First-principles data

Ta (Im-3m), dissolved Ir / r2SCAN meta-GGA (remark: this method missed its lab check) / equilibrium activation enthalpy of interstitial diffusion, with its most stable site as the zero of energy 4.65 eV
MoN (molybdenum mononitride) (Pnma, No. 62), Ta dissolved, chemical potentials bounded by the elemental phases or spontaneous vacancy formation, competing compounds not considered / PBEsol on r2SCAN geometries (remark: not checked against measurements; the perfect host can distort, which makes this less sure; this route is in doubt) / activation energy for interstitial diffusion at equilibrium under Mo-rich conditions, referenced to the most stable site 10.48 eV / activation energy for interstitial diffusion at equilibrium under N-rich conditions, referenced to the most stable site 11.55 eV
TiSi2 (titanium disilicide) (Cmcm, No. 63), Cr dissolved, chemical potentials bounded by the elemental phases or spontaneous vacancy formation, competing compounds not considered / optB86b-vdW on r2SCAN geometries (remark: not checked against measurements) / activation energy for interstitial diffusion at equilibrium under Ti-rich conditions, referenced to the most stable site 4.68 eV / activation energy for interstitial diffusion at equilibrium under Si-rich conditions, referenced to the most stable site 4.76 eV
MoC (molybdenum monocarbide) (P-6m2, No. 187), W dissolved, chemical potentials bounded by the elemental phases or spontaneous vacancy formation, competing compounds not considered / r2SCAN meta-GGA (remark: not checked against measurements) / activation energy for interstitial diffusion at equilibrium under Mo-rich conditions, referenced to the most stable site 12.67 eV / activation energy for interstitial diffusion at equilibrium under C-rich conditions, referenced to the most stable site 13.09 eV
TiC (titanium(IV) carbide) (Fm-3m, No. 225), Ta dissolved, chemical potentials bounded by the elemental phases or spontaneous vacancy formation, competing compounds not considered / PBEsol on r2SCAN geometries (remark: not checked against measurements; this route is in doubt) / activation energy for interstitial diffusion at equilibrium under Ti-rich conditions, referenced to the most stable site 12.45 eV / activation energy for interstitial diffusion at equilibrium under C-rich conditions, referenced to the most stable site 13.11 eV
TiB2 (titanium diboride) (P6/mmm, No. 191), Os dissolved, chemical potentials bounded by the elemental phases or spontaneous vacancy formation, competing compounds not considered / RPBE on r2SCAN geometries (remark: not checked against measurements; may not be converged with the cell's size; this route is in doubt) / activation energy for interstitial diffusion at equilibrium under Ti-rich conditions, referenced to the most stable site 8.03 eV / activation energy for interstitial diffusion at equilibrium under B-rich conditions, referenced to the most stable site 11.14 eV
Ta2C (ditantalum carbide) (P-3m1, No. 164), Li dissolved, chemical potentials bounded by the elemental phases or spontaneous vacancy formation, competing compounds not considered / PBEsol on r2SCAN geometries (remark: not checked against measurements) / activation energy for interstitial diffusion at equilibrium under Ta-rich conditions, referenced to the most stable site 2.98 eV / activation energy for interstitial diffusion at equilibrium under C-rich conditions, referenced to the most stable site 3.98 eV
WN (Pm-3m), dissolved Sn, rich limits set by the pure elements or spontaneous vacancies, ignoring other compounds / RPBE on r2SCAN geometries (remark: not checked against measurements; this route is in doubt) / activation energy for interstitial diffusion at equilibrium under W-rich conditions, referenced to the most stable site 5.85 eV / activation energy for interstitial diffusion at equilibrium under N-rich conditions, referenced to the most stable site 6.32 eV